Simulation summary

BaB2S4 (Cccm) was studied in r2SCAN shifted to the HSE06 gap, where its direct absorption onset at α = 1 μm⁻¹ equals 4.24 eV, its calculated offset of the absorption onset above the band gap equals 0.89 eV, its direct absorption onset at α = 10 μm⁻¹ equals 4.88 eV, its direct absorption coefficient at 589 nm equals 0.00 per μm and its η_max of an ideal 0.5 μm thick solar cell (direct transitions only) equals 0.0 %. Within r2SCAN+rVV10 shifted to the HSE06 gap, Tl2ThCl6 (P21/c) is found to have a direct absorption onset at α = 1 μm⁻¹ of 5.33 eV, a calculated offset of the absorption onset above the band gap of 0.13 eV, a direct absorption onset at α = 10 μm⁻¹ of 5.62 eV, a direct absorption coefficient at 589 nm of 0.00 per μm and a η_max of an ideal 0.5 μm thick solar cell (direct transitions only) of 0.0 %. Within r2SCAN+U shifted to the HSE06 gap, Rb2U3TaO12 (C2/m) is found to have a direct absorption onset at α = 1 μm⁻¹ of 2.89 eV, a calculated offset of the absorption onset above the band gap of 0.03 eV, a direct absorption onset at α = 10 μm⁻¹ of 4.42 eV, a direct absorption coefficient at 589 nm of 0.00 per μm and a η_max of an ideal 0.5 μm thick solar cell (direct transitions only) of 1.2 %. Within r2SCAN+U shifted to the HSE06 gap, Rb3CoO4 (Imm2) is found to have a direct absorption onset at α = 1 μm⁻¹ of 3.02 eV, a calculated offset of the absorption onset above the band gap of 0.00 eV, a direct absorption onset at α = 10 μm⁻¹ of 3.30 eV, a direct absorption coefficient at 589 nm of 0.00 per μm and a η_max of an ideal 0.5 μm thick solar cell (direct transitions only) of 4.0 %. HgGaAlS4 (I-4) was studied in r2SCAN shifted to the HSE06 gap, where its direct absorption onset at α = 1 μm⁻¹ equals 2.89 eV, its calculated offset of the absorption onset above the band gap equals 0.04 eV, its direct absorption onset at α = 10 μm⁻¹ equals 3.69 eV, its direct absorption coefficient at 589 nm equals 0.00 per μm and its η_max of an ideal 0.5 μm thick solar cell (direct transitions only) equals 5.8 %. Within r2SCAN+rVV10 shifted to the HSE06 gap, C30H24Mo4N6Ni2O14 (P-1) is found to have a direct absorption onset at α = 1 μm⁻¹ of 3.88 eV, a calculated offset of the absorption onset above the band gap of 0.46 eV, a direct absorption onset at α = 10 μm⁻¹ of 5.07 eV, a direct absorption coefficient at 589 nm of 0.00 per μm and a η_max of an ideal 0.5 μm thick solar cell (direct transitions only) of 0.4 %. KAg2BiCl6 (R3) was studied in r2SCAN+rVV10 shifted to the HSE06 gap, where its direct absorption onset at α = 1 μm⁻¹ equals 4.12 eV, its calculated offset of the absorption onset above the band gap equals 0.17 eV, its direct absorption onset at α = 10 μm⁻¹ equals 4.53 eV, its direct absorption coefficient at 589 nm equals 0.00 per μm and its η_max of an ideal 0.5 μm thick solar cell (direct transitions only) equals 0.0 %. Within r2SCAN shifted to the HSE06 gap, SrAgScF6 (P-31c) is found to have a direct absorption onset at α = 1 μm⁻¹ of 6.49 eV, a calculated offset of the absorption onset above the band gap of 1.24 eV, a direct absorption onset at α = 10 μm⁻¹ of 6.86 eV, a direct absorption coefficient at 589 nm of 0.00 per μm and a η_max of an ideal 0.5 μm thick solar cell (direct transitions only) of 0.0 %. LaCeH2Cl4 (P-6m2) was studied in r2SCAN+rVV10 shifted to the HSE06 gap, where its direct absorption onset at α = 1 μm⁻¹ equals 4.34 eV, its calculated offset of the absorption onset above the band gap equals 0.00 eV, its direct absorption onset at α = 10 μm⁻¹ equals 6.97 eV, its direct absorption coefficient at 589 nm equals 0.00 per μm and its η_max of an ideal 0.5 μm thick solar cell (direct transitions only) equals 0.0 %. Within r2SCAN shifted to the HSE06 gap + SOC, BiAlO3 (Pmc21) is found to have a direct absorption onset at α = 1 μm⁻¹ of 3.71 eV, a calculated offset of the absorption onset above the band gap of 0.44 eV, a direct absorption onset at α = 10 μm⁻¹ of 4.23 eV, a direct absorption coefficient at 589 nm of 0.00 per μm and a η_max of an ideal 0.5 μm thick solar cell (direct transitions only) of 0.4 %. Ag3Al2F9 (R-3c) was studied in r2SCAN shifted to the HSE06 gap, where its direct absorption onset at α = 1 μm⁻¹ equals 5.27 eV, its calculated offset of the absorption onset above the band gap equals 0.82 eV, its direct absorption onset at α = 10 μm⁻¹ equals 7.10 eV, its direct absorption coefficient at 589 nm equals 0.00 per μm and its η_max of an ideal 0.5 μm thick solar cell (direct transitions only) equals 0.0 %. Rb2ZnH4 (Pnma) was studied in r2SCAN shifted to the HSE06 gap, where its direct absorption onset at α = 1 μm⁻¹ equals 5.33 eV, its calculated offset of the absorption onset above the band gap equals 0.14 eV, its direct absorption onset at α = 10 μm⁻¹ equals 5.52 eV, its direct absorption coefficient at 589 nm equals 0.00 per μm and its η_max of an ideal 0.5 μm thick solar cell (direct transitions only) equals 0.0 %. CaGe7N10 (Pc) was studied in r2SCAN shifted to the HSE06 gap, where its direct absorption onset at α = 1 μm⁻¹ equals 3.89 eV, its calculated offset of the absorption onset above the band gap equals 0.22 eV, its direct absorption onset at α = 10 μm⁻¹ equals 4.99 eV, its direct absorption coefficient at 589 nm equals 0.00 per μm and its η_max of an ideal 0.5 μm thick solar cell (direct transitions only) equals 0.2 %. K2Ga2As2O7 (Imm2) was studied in r2SCAN shifted to the HSE06 gap, where its direct absorption onset at α = 1 μm⁻¹ equals 4.93 eV, its calculated offset of the absorption onset above the band gap equals 0.17 eV, its direct absorption onset at α = 10 μm⁻¹ equals 5.58 eV, its direct absorption coefficient at 589 nm equals 0.00 per μm and its η_max of an ideal 0.5 μm thick solar cell (direct transitions only) equals 0.0 %. C11H11BrN2O2 (P21) was studied in r2SCAN+rVV10 shifted to the HSE06 gap, where its direct absorption onset at α = 1 μm⁻¹ equals 5.08 eV, its calculated offset of the absorption onset above the band gap equals 0.07 eV, its direct absorption onset at α = 10 μm⁻¹ equals 5.15 eV, its direct absorption coefficient at 589 nm equals 0.00 per μm and its η_max of an ideal 0.5 μm thick solar cell (direct transitions only) equals 0.0 %. Within r2SCAN shifted to the HSE06 gap, Na3LiZn2H8 (P-3m1) is found to have a direct absorption onset at α = 1 μm⁻¹ of 5.49 eV, a calculated offset of the absorption onset above the band gap of 0.43 eV, a direct absorption onset at α = 10 μm⁻¹ of 5.64 eV, a direct absorption coefficient at 589 nm of 0.00 per μm and a η_max of an ideal 0.5 μm thick solar cell (direct transitions only) of 0.0 %.